{"compound": "In2ZnLa3", "space_group": "P4/mmm, no. 123", "system": "(001) biaxial strain, ε = +1.5%", "method": "hybrid DFT (HSE06)", "volume [Å³ per atom]": 30.1}